We ran r2SCAN+rVV10 on rev-vdW-DF2 geometries on an ordered monolayer of the sulfonic acid C10H5F17O3S (R-SO3H → RSO3* + ½ H2, R = 1H,1H,2H,2H-perfluorodecyl) on clean cobalt (0001) surface (1-molecule cell, 2.72 molecules/nm²) (remark: not checked against measurements; uncertain by about 0.2 μB) and found that its adsorption-induced change in the spin magnetic moment of the ferromagnetic slab is 0.7 μB per molecule.
When gaseous MoCl5(hmds) (name: (bis(trimethylsilyl)amido)pentachloromolybdenum) is calculated with ωB97M-V//ωB97X-D3(BJ) (remark: the ion is at best metastable), the change in cation energy upon geometry optimization from the neutral structure (cation rearranges) is -2.09 eV.